GGA-PBEsol gives the (11-20) face of Ba2N in R-3m (t_film = 7.9 Å) (remark: doubtful) a D(E) averaged from about 0.2 eV below to about 0.2 eV above E_F of 0.371 states/eV per atom.